Computed values

DFT (PBEsol) predicts that a neutral missing silicon atom (site 5 of 6) in GeC3Si6 [#8] (30-atom supercell) has an average DOS within approximately ±0.4 eV of the Fermi level of 0.146 states/eV per atom.

r2SCAN meta-GGA predicts that RbTiPBr2 [#187] has an average DOS within approximately ±0.4 eV of the Fermi level of 0.269 states/eV per atom.

PBE+D3(BJ) gives a neutral missing sulfur atom in TaWS2Se2 [#187] (24-atom supercell) an average DOS within approximately ±0.4 eV of the Fermi level of 0.456 states/eV per atom.

revPBE gives ScAlAs2 [#166] an average DOS within approximately ±0.4 eV of the Fermi level of 0.213 states/eV per atom.

DFT (PBEsol) gives nitrogen-site sulfur (next to 2 Hf, 1 Ti and 3 Zr) in ordered Hf0.25Zr0.5Ti0.25N [#10] (doped with 25% sulfur) an average DOS within approximately ±0.4 eV of the Fermi level of 0.355 states/eV per atom.

DFT (PBE) gives a neutral H interstitial in CsCl-type RuSi [Pm-3m] (32-atom cell) an average DOS within approximately ±0.4 eV of the Fermi level of 0.194 states/eV per atom.

DFT (PBEsol) gives germanium-site arsenic in CdCuGe [#46] (site fraction 1/8) an average DOS within approximately ±0.4 eV of the Fermi level of 0.346 states/eV per atom.

DFT (PBEsol) predicts that chromium-site iron (next to 1 C) in Nb2Cr2CN [#99] (site fraction 1/8) has an average DOS within approximately ±0.4 eV of the Fermi level of 0.506 states/eV per atom, a spin polarization near the Fermi level of 5.07 %, a total spin moment per cell of 1.427 Bohr magnetons and a max. atomic spin moment ms of 1.172 Bohr magnetons.

DFT (PBEsol) gives ordered Sc3Mg0.5Cd0.5C [#225] (remark: doubtful) an average DOS within approximately ±0.4 eV of the Fermi level of 0.964 states/eV per atom.

DFT (PBE) gives carbon-site nitrogen (next to 6 Nb) in HfNbAlC [#164] (site fraction 1/8) an average DOS within approximately ±0.4 eV of the Fermi level of 0.359 states/eV per atom.

rev-vdW-DF2 predicts that ordered Hf0.5Ti0.5SnS2.5Se1.5 [#6] has an average DOS within approximately ±0.4 eV of the Fermi level of 0.257 states/eV per atom and a ΔH_mix relative to Ti2Sn2S5Se3 (Pm) and Hf2Sn2S5Se3 (Pm) of -3.174 meV per atom.

DFT (PBEsol) predicts that Ti3VO8 [#65] (remark: doubtful) has an average DOS within approximately ±0.4 eV of the Fermi level of 0.289 states/eV per atom and a spin polarization near the Fermi level of 83.69 %.

DFT (PBEsol) predicts that ordered Sn0.125Si0.375Ge0.5 [#160] has an average DOS within approximately ±0.4 eV of the Fermi level of 0.082 states/eV per atom.

DFT (PBE) predicts that rutile-type iridium dioxide has an average DOS within approximately ±0.4 eV of the Fermi level of 0.467 states/eV per atom.

r2SCAN meta-GGA predicts that molybdenum-site tin in MoRuN2 [#194] (doped with 25% tin) has an average DOS within approximately ±0.4 eV of the Fermi level of 0.658 states/eV per atom.

optB88-vdW predicts that platinum-site silver (next to 4 Bi, 3 Lu and 1 Sc) in LuScPt2Bi2 [#160] (site fraction 1/8) (remark: doubtful) has an average DOS within approximately ±0.4 eV of the Fermi level of 0.195 states/eV per atom.

r2SCAN+D3(BJ)+SOC predicts that WNbS2Se2 [P3m1] has an average DOS within approximately ±0.4 eV of the Fermi level of 0.372 states/eV per atom.

WC predicts that PdTe2 [C2/m] has an average DOS within approximately ±0.4 eV of the Fermi level of 0.467 states/eV per atom.

DFT (PBE) predicts that a neutral N vacancy in TiHfCN [P4/mmm] (under +0.5% of biaxial strain in the (001) plane (on the ordered crystal's own axes), 32-atom cell) has an average DOS within approximately ±0.4 eV of the Fermi level of 0.304 states/eV per atom.

DFT-LDA predicts that a neutral Mo-on-W antisite (site 1 of 2) in TaW2MoN4 [P3m1] (32-atom cell) has an average DOS within approximately ±0.4 eV of the Fermi level of 0.357 states/eV per atom.

r2SCAN meta-GGA predicts that germanium-site phosphorus (site 1 of 2) in SnSi4C3Ge2 [#160] (site fraction 1/8) has an average DOS within approximately ±0.4 eV of the Fermi level of 0.131 states/eV per atom.

DFT-LDA predicts that indium-site cadmium in ordered In0.5Ga0.5Sb0.5As0.5 [#160] (site fraction 1/7) (remark: doubtful) has an average DOS within approximately ±0.4 eV of the Fermi level of 0.154 states/eV per atom.

BLYP predicts that tungsten-site chromium (next to 12 Al) in W2CuAl5 [#65] (25% Cr-doped, under +1.6% (110) epitaxial strain) has an average DOS within approximately ±0.4 eV of the Fermi level of 0.268 states/eV per atom, a spin polarization near the Fermi level of 11.16 %, a total spin moment per cell of 0.132 Bohr magnetons and a max. atomic spin moment ms of 0.218 Bohr magnetons.

r2SCAN meta-GGA predicts that gallium-site germanium in In2GaTe2Se [#156] (site fraction 1/4) has an average DOS within approximately ±0.4 eV of the Fermi level of 0.391 states/eV per atom.

revTPSS predicts that TaWMo2P4 [#8] has an average DOS within approximately ±0.4 eV of the Fermi level of 0.457 states/eV per atom.

DFT (PBE) gives a neutral Pt vacancy in Pt [I4/mmm] (under -1% of biaxial strain in the (001) plane, 27-atom cell) an average DOS within approximately ±0.4 eV of the Fermi level of 1.487 states/eV per atom.

r2SCAN+rVV10 predicts that a neutral Mo-on-Nb antisite in NbMoN2 [P-6m2] (36-atom cell) has an average DOS within approximately ±0.4 eV of the Fermi level of 0.438 states/eV per atom.

DFT (PBEsol) gives CoIrGa6 [#31] an average DOS within approximately ±0.4 eV of the Fermi level of 0.319 states/eV per atom and a ΔH_mix relative to IrGa3 (P42/mnm) and CoGa3 (P42/mnm) of -5.957 meV per atom.

DFT (PBE) predicts that scandium-site zirconium in ScNb3Re2 [#8] (site fraction 1/6) has an average DOS within approximately ±0.4 eV of the Fermi level of 0.585 states/eV per atom.

DFT (PBEsol) predicts that nitrogen-site carbon in ScN (scandium mononitride) [#139] (doped at 1 in 16, biaxially strained by -1% in the (001) plane) (remark: doubtful) has an average DOS within approximately ±0.4 eV of the Fermi level of 0.126 states/eV per atom.

PW91 gives MoRu2Co [P4/mmm] an average DOS within approximately ±0.4 eV of the Fermi level of 0.908 states/eV per atom.

DFT (PBE) gives Au substituting for Co in CoNiB2 [Amm2] (25% Au) an average DOS within approximately ±0.4 eV of the Fermi level of 0.401 states/eV per atom.